Computed values

When Ga3Al2NP4 (Cm) is calculated with PBEsol+D3(BJ), the average electron effective mass is 0.14 mₑ.
When a (11-20)-oriented Pb3Sn2Se5 surface (R-3m) (d_slab = 4.3 Å) is calculated with HSE12, the calculated minimum direct band gap is 2.065 eV.
We ran r²SCAN+D3(BJ) on BaGaAlSeS3 (Aem2) and found that its calculated energy gap is 2.9 eV.
When rock-salt HgTe (Fm-3m) is calculated with r²SCAN, the bulk modulus K is 54 GPa. Experimentally, HgTe (cubic ZnS type, F-43m) has a bulk modulus of 44 GPa (mean cation polyhedral modulus, equals crystal's by symmetry).
When Rb2VCl4Br2 (I4/mmm) is calculated with PBEsol, the enthalpy of formation is -1.6 eV/atom.
When a Ru_Si center in 1T-silicon ditelluride (1 out of 9) is calculated with r²SCAN+rVV10 (remark: doubtful: two programs disagree under rev-vdW-DF2), the substitution energy is -1.2 eV.
We ran WC on TaZnAl2 (P4/mmm) and found that its density of electronic states g(E) within roughly 0.4 eV on either side of the Fermi level is 0.443 states/eV per atom.
We ran r²SCAN on Pd2NiSb6 (P-31m) and found that its unit-cell parameter a is 6.668 angstrom, its c lattice constant is 5.422 angstrom, its density is 7.971 g/cc, its average nearest-neighbor distance ⟨dNN⟩ is 2.621 angstrom and its minimum distance between any two atoms is 2.603 angstrom.